Simulation summary

When the reaction O-H* + LaCp3 → O-La(C5H5)2* + CpH (first ligand exchange) on α-cristobalite SiO2(101) with 4.9 single silanols per nm² (1.63 nm² cell) is calculated with transition-state theory on rev-vdW-DF2//r²SCAN+rVV10 (remark: r2SCAN+rVV10 missed its lab check on barriers; the products lie above the transition state), the decadic logarithm of the unimolecular rate constant (s⁻¹) for reaction of the adsorbed complex at 100 °C is 5.7, the decadic logarithm of the unimolecular rate constant (s⁻¹) for reaction of the adsorbed complex at 200 °C is 7.1, the decadic logarithm of the unimolecular rate constant (s⁻¹) for reaction of the adsorbed complex at 300 °C is 8.0 and the decadic logarithm of the unimolecular rate constant (s⁻¹) for reaction of the adsorbed complex at 400 °C is 8.7.